DFT results

r2SCAN run on HfAgGa (P-6m2, hexagonal) finished: theoretical density = 11.06 g/cm³, mean distance to the closest neighbouring atom = 2.722 Å, lattice parameter a = 4.468 Å, lattice parameter c = 3.092 Å, mean distance d_avg of the 3 nearest atoms from the Ag site = 2.580 Å
PBE0 run on InGa2Al2N5 (R3m, rhombohedral) finished: calculated Eg = 2.86 eV